Calculated properties

With MACE-MPA-0 (machine-learned potential), we obtain for ZrNbVN$_{3}$ [Imm2, #44] (-2.4% biaxial strain in the (001) plane) an energy relative to the unstrained cell of 15.13 meV/atom and a mean in-plane stress, positive in tension of -9.771 GPa.

With revTPSS, we obtain for Cd$_{3}$AsCl$_{3}$ [Pm, #6] a hole mass (harmonic mean over directions) of 0.277 m_e.

With r²SCAN, we obtain for Fr$_{2}$PdF$_{5}$ [P4/mmm, #123] a lattice constant a of 6.543 Å, a lattice constant c of 4.327 Å, a density of 5.803 g/cm³, a mean distance to the nearest neighbour of 2.296 Å, a shortest distance from Pd to its first shell of neighbours of 1.967 Å and a longest distance from Pd to its first shell of neighbours of 2.163 Å.

Calculations on Tl2CuCl2Br2 [I4/mmm] (-1% biaxial strain in the (110) plane) with r²SCAN yield a strain normal to the (110) plane of 0.612 %.

Calculations on C$_{3}$S$_{8}$ [P$\bar{1}$, #2] (at 3 GPa) with HSE06+D3(BJ) yield a computed band gap of 1.9 eV.

With MACE-MPA-0 (machine-learned potential), we obtain for CaMnZnF6 [P312] a shear modulus (Hill average) of 31.06 GPa, a Young's modulus (Hill average) of 81.75 GPa, an elastic constant C11 of 125.8 GPa, an elastic constant C12 of 65.04 GPa, an elastic constant C13 of 57.21 GPa and an elastic constant C33 of 79.91 GPa.

With SOGGA, we obtain for TiV$_{3}$S$_{2}$Se$_{4}$Te$_{2}$ [P3m1, #156] (remark: doubtful: it includes the strain energy of another functional's geometry) an energy of formation of -0.7 eV/atom.

With MS1, we obtain for ReCo$_{3}$ [P6$_{3}$/mmc, #194] a computed band gap of 0.0 eV.

With WC, we obtain for CsPbI$_{3}$ [Cmcm, #63] (-0.8% biaxial strain in the (001) plane) a computed band gap of 2.2 eV.

Calculations on Mg$_{5}$ZnS$_{2}$Te$_{4}$ [P3m1, #156] with PBEsol yield a mean electron mass of 0.19 m_e.

With PBEsol, we obtain for FeCo3Ni3 [P63/m] (-3.6% biaxial strain in the (0001) plane) a density of states within about 0.4 eV of the Fermi level of 0.834 states/eV per atom, a spin polarisation near the Fermi level of -43.80 %, a largest spin moment on one atom of 2.538 μB, an energy relative to the unstrained cell of 48.82 meV/atom and a mean in-plane stress, positive in tension of -22.42 GPa.

Calculations on MnPb$_{2}$ [I4/mcm, #140] with LDA (remark: not the ground state; doubtful: the result may have an error that comes from the set-up or the analysis) yield a magnetocrystalline anisotropy (positive for an easy axis) of 0.328 meV/atom and a magnetocrystalline anisotropy per volume (positive for an easy axis) of 2.509 MJ/m³.

Calculations on ordered Sn$_{0.75}$Si$_{0.25}$O$_{2}$ [I$\bar{4}$2m, #121] (on the lattice of Zr3SiO8) with AM05 (remark: doubtful) yield a hole mass (harmonic mean over directions) of 2.409 m_e.

Calculations on GaBr$_{2}$ [C2/m, #12] (at 1.5 GPa) with rev-vdW-DF2 yield a hole mass (harmonic mean over directions) of 0.838 m_e and a median energy of the optical transitions of 5.909 eV.

Calculations on SrMgNiPdSi$_{2}$ [Cm, #8] with PET-OMat-S (machine-learned potential) yield a volume of 19 Å³/atom.

Calculations on Fe$_{2}$Ni [P$\bar{3}$m1, #164] (-3% biaxial strain in the (11-20) plane, other dimensions held) with LDA yield a computed band gap of 0.0 eV.

With MS-B86bl, we obtain for Re$_{5}$In [Cmmm, #65] a density of states within about 0.2 eV of the Fermi level of 0.985 states/eV per atom.

With r²SCAN, we obtain for Cs$_{4}$CdIn$_{2}$Cl$_{12}$ [R$\bar{3}$m, #166] a density of 3.765 g/cm³, a mean distance to the nearest neighbour of 2.766 Å, a lattice constant a of 7.376 Å, a lattice constant c of 36.48 Å and a mean distance from the In site to its 6 nearest neighbours of 2.552 Å.

Calculations on Ag$_{12}$Sn$_{2}$BiP [I4/mmm, #139] with MACE-MPA-0 (machine-learned potential) yield a lowest optical phonon at the zone centre (negative if imaginary) of 40.13 cm⁻¹.

Calculations on Sn$_{3}$PbO$_{8}$ [Pm, #6] with r²SCAN yield an onset of strong absorption (10 per μm) of 2.685 eV, a reflectance at 589 nm of 17.80 %, a refractive index at 589 nm of 2.435, a refractive index at 193 nm of 1.937 and an extinction coefficient at 193 nm of 0.674.

With PET-OMat-S (machine-learned potential), we obtain for TiZnGa [P6$_{3}$/mmc, #194] a volume of 15 Å³/atom.

With HSE06, we obtain for CaScSb2 [I4/mmm] (+1.2% biaxial strain in the (001) plane) a volume of 29 Å³/atom.

Calculations on HfSc$_{2}$PdCu$_{2}$Zn$_{3}$ [Amm2, #38] (+1.5% biaxial strain in the (001) plane, other dimensions held) with PET-OMat-S (machine-learned potential) yield an energy relative to the unstrained cell of 4.864 meV/atom and a mean in-plane stress, positive in tension of 3.041 GPa.

With vdW-DF-cx, we obtain for Fe$_{4}$Ir$_{2}$GaSn [P$\bar{4}$m2, #115] a net moment of 1.3 μB/atom.

With HSE06, we obtain for ordered Ba$_{0.5}$Ca$_{0.5}$Mn$_{2}$As$_{2}$ [Pm, #6] (remark: not the ground state; doubtful: it includes the strain energy of another functional's geometry) an energy of formation of -0.4 eV/atom.

Calculations on ordered Ba$_{1.5}$Sr$_{0.5}$Ti$_{2}$O$_{5}$ [I4/mmm, #139] with rMS-RPBEl yield a net moment of 0.1 μB/atom.

Calculations on C$_{2}$H$_{4}$N$_{2}$S$_{2}$ [P2$_{1}$/c, #14] (at 3 GPa) with LDA (remark: doubtful) yield a hole mass (harmonic mean over directions) of 2.185 m_e.

With CHGNet 0.3.0 (machine-learned potential), we obtain for Ba$_{2}$LaTaO$_{6}$ [C2/m, #12] (+1% uniaxial strain along [100], other dimensions held) an energy relative to the unstrained cell of 0.835 meV/atom and a uniaxial stress, positive in tension of 1.632 GPa.

Calculations on Cd5HgS3TeSe2 [Cm] with Stillinger-Weber (force field) yield a volume of 27 Å³/atom.

With HSEsol, we obtain for In3BP4 [Amm2] (on the lattice of Ga3BP4) a computed smallest direct gap of 0.821 eV.

With SevenNet-l3i5 (machine-learned potential), we obtain for ZrTiCrC [P$\bar{6}$m2, #187] (remark: doubtful: it relaxed to a cell whose proportions differ from the given one's by over 8%) a volume of 14 Å³/atom.

With r²SCAN, we obtain for PdPbI$_{6}$ [R$\bar{3}$m, #166] (+1.5% biaxial strain in the (0001) plane, other dimensions held) an energy relative to the unstrained cell of 1.199 meV/atom and a mean in-plane stress, positive in tension of 0.264 GPa.